Q: What does SevenNet-l3i5 (machine-learned potential) give for rhombohedral zinc metastannate (ZnSnO3) (R32, rhombohedral)?
A: The bulk modulus K is 151 GPa.